Computed values

InGaZnO4 (amorphous, quench rate = 270 K/ps), Zn atom (bonded to 5 O; 3.07 Å from the defect) at an O vacancy holding one H (charge -1; as H on metal; the missing O was bonded to 2 In, 1 Ga and 1 Zn; nearest metals Zn at 1.8 Å, In at 1.8 Å, Ga at 1.9 Å, In at 2.7 Å and Ga at 3.3 Å)
functional: r²SCAN
remark: not checked against measurements; a learned potential made the glass; it may ionize in a larger cell; metals trap two of the electrons, and in HSE06 such forms are almost never as stable as charge +1; includes a lasting rearrangement of the glass; without the cell's charged background, about 0.2 eV higher per unit of positive charge; with the core hole its sign may differ
initial-state Zn 1s binding-energy shift (relative to its element's mean in the defect-free film): -0.30 eV
initial-state Zn 1s binding-energy shift (relative to the same atom without the defect): -0.21 eV